Computed values

According to DFT-HSE06, ordered Mg0.75Zn0.25Te (I-42m) has a theoretical band gap of 2.98 eV. According to DFT-r2SCAN, Pd2Ni9B10 (Pm-3m) has a theoretical band gap of 0.00 eV. At the DFT-r2SCAN level, Ge2ClF3 (P2_13) shows a theoretical least direct gap of 4.30 eV. At the r2SCAN, with faces that a learned potential relaxed and DFT didn't level, Rb5NaAl3O12B3 (P1) shows a formation energy of a 5 nm particle, from slabs that a learned potential relaxed and DFT didn't of -2.483 eV per atom. According to DFT-r2SCAN, AlLi5H2F6 (P4_332) has a volume of 9.5 Å³ per atom. According to r2SCAN+U, V5CoLu6O24 (F222) has a density of 6.33 g/cm³ and an energy above competing phases of 48 meV/atom. According to DFT-r2SCAN, Al22Co7O40 (C2) has a shear modulus of 101 GPa and a Young's modulus of 260 GPa. At the r2SCANh level, Al16Ga15Ge2As31 (R3m) (nonmagnetic calculation) shows a density of 4.49 g/cm³.